Calculated properties

compound & symmetry & system & method & result \\
\hline
K3NiPt5 & P-3m1 & - & r2SCAN & crystal density 11.18 g cm⁻³; E_hull (compound itself excluded from the hull) 101 meV/atom; energy of cohesion 4.13 eV/atom; DOS at EF 0.30 per eV per atom \\
Mg4Ti3VN8 & R-3m & - & r2SCAN & crystal density 4.35 g cm⁻³; E_hull (compound itself excluded from the hull) 23 meV/atom; energy of cohesion 5.45 eV/atom; DOS at EF 0.11 per eV per atom \\
Pd5As3 & C2 & - & r²SCAN+rVV10 & magnetic moment per atom 0.0 μ_B/atom \\
MnRu2O6 & P-31m & - & r²SCAN+U & B0 115 GPa \\
NaRuO3 & R-3 & - & HSE06 & magnetic moment per atom 0.0 μ_B/atom \\
Li24MnO13(O2) & P-1 & - & HSE06 & enthalpy of formation -1.8 eV/atom \\
Ti3Mo & Immm & - & PBEsol & mean atomic volume 16 Å³/atom \\
Ag3ZnO2 & P31m & - & r2SCAN & crystal density 8.29 g cm⁻³; E_hull (compound itself excluded from the hull) 31 meV/atom; energy of cohesion 3.23 eV/atom; DOS at EF 0.10 per eV per atom \\
Cu3HfO5 & Cm & - & r2SCAN & mean atomic volume 11 Å³/atom \\
Ga2AlB3 & P21/m & - & r2SCAN & mean atomic volume 12 Å³/atom \\
Sr5GeAs2 & Pnma & - & HSE06 & calculated band gap Eg 0.7 eV \\
AgGeSb2 & I-42d & - & r²SCAN+rVV10 & magnetic moment per atom 0.0 μ_B/atom \\
NbWS5 & P1 & - & r²SCAN+rVV10 & magnetic moment per atom 0.0 μ_B/atom \\
Si4CN4 & P21 & no spin & r2SCAN & mean atomic volume 11 Å³/atom \\
IrMoO6 & R-3 & - & r²SCAN+U, by a search for non-collinear orders & net magnetic moment (non-collinear calculation) 0.00 μB per formula unit \\
Au3Ru2O6 & C2/m & - & r2SCAN & mean atomic volume 13 Å³/atom \\
InGa5N4 & P3m1 & - & r2SCAN & enthalpy of formation -0.5 eV/atom \\
MgNiGe3As4 & P21 & - & r²SCAN+rVV10 & calculated band gap Eg 0.0 eV \\
Fe3Zn3As4 & Cm & - & r²SCAN+rVV10 & mean atomic volume 18 Å³/atom \\
BeAlAsTe & R3m & - & r²SCAN+rVV10 & crystal density 4.37 g cm⁻³; E_hull (compound itself excluded from the hull) 18 meV/atom; energy of cohesion 3.82 eV/atom \\
Pb3Ti2O7 & I4/mmm & - & r2SCAN & enthalpy of formation -2.3 eV/atom \\
BaSrIn4 & P-6m2 & - & r2SCAN & mean atomic volume 32 Å³/atom \\
GeNbSbO5 & P21 & - & r²SCAN+rVV10 & mean atomic volume 14 Å³/atom \\
YZn3GaBi4 & P1 & - & r²SCAN+rVV10 & enthalpy of formation -0.2 eV/atom \\
TiNb2O4 & P-1 & - & r2SCAN & mean atomic volume 12 Å³/atom \\
ZrFe3Co8Al4 & P4/mmm & - & r2SCAN & mean atomic volume 12 Å³/atom \\
Ca2MnAl3 & C2 & (100) face & r2SCAN & E_surf 1.1 J m⁻² \\
Tl2InTaS5 & P-1 & - & r2SCAN & mean atomic volume 27 Å³/atom \\
Ba2Sr4Pb2NF & Cmmm & - & r²SCAN+rVV10 & B0 37 GPa \\
VCr3Ru4Pt3Be3 & Pmm2 & - & r2SCAN & enthalpy of formation -0.3 eV/atom \\
Rh2VO6 & P42/mnm & - & r2SCAN & G 97 GPa; elastic modulus 259 GPa \\
YSn2TaN4 & C2/c & - & r²SCAN+rVV10 & mean atomic volume 19 Å³/atom \\